Crystal, Symmetry, Functional, Result
ClI2Rb3, Immm, MS1, cell volume per atom 47.5 Å^3/atom
Ba4OTe3, Pm-3m, HSE06, CBM effective mass 0.38 mₑ